First-principles data

compound; symmetry; system; method; remark; result
Sc2Cu3Al; No. 194; neutral antisite Al on the Sc sublattice, 36-atom supercell, referenced to the pure elements; HSE06; doubtful: it includes the strain energy of another functional's geometry; energy of formation 0.0 eV
Co4PdAl5; No. 123; (110) surface plane, 7.9 Å thick; HSE06; -; N(E) within ~0.2 eV of EF 0.403 states/eV per atom